Ga [Cmce] (-0.5% uniaxial strain along [100]) was studied in revPBE+D3(BJ), where its calculated VBM–CBM gap equals 0.0 eV. When unstrained Ga (Cmce) is measured, the band gap is 0 eV (a metal, no gap).
ScAlN2 [P4/nmm] was studied in DFT-PBEsol (remark: without LO-TO splitting), where its ω_max(Γ) equals 773 1/cm.
Within DFT-PBEsol, cubic aluminum antimonide (+3% biaxial strain in the (001) plane) is found to have a mass per unit volume of 4.120 g/cm^3, an average distance from each atom to its closest neighbor of 2.692 Å, a distance from aluminum to the closest atom in its first coordination shell of 2.692 Å, a maximum distance from Al to its first-shell neighbors of 2.692 Å and a lattice strain Δd/d_0 of the (001) planes of -3.080 %. In experiments on unstrained AlSb (F-43m), the density is 4218 kg/m³ (298 K).
Within DFT-PBE, Li₄SeS [R3̄m, no. 166] (1 + 1 superlattice) is found to have a CBM effective mass of 0.39 m_e.